DFT results

LDA predicts that indium at the tin position in tetragonal SnSSe (I41md) (1 in 8) has a substitution energy of 0.3 eV.